Computed values

* gas-phase atomization of OsBr to Os + Br: r2SCAN-D4//ωB97X-D3(BJ) (remark: not checked against measurements; includes a large, rough spin-orbit shift) 0 K bond dissociation energy 3.41 eV
* the gas-phase dissociation AlBr3 → AlBr2 + Br: CCSD(T)//ωB97X-D3(BJ) (remark: not checked against measurements) 0 K bond dissociation energy 4.19 eV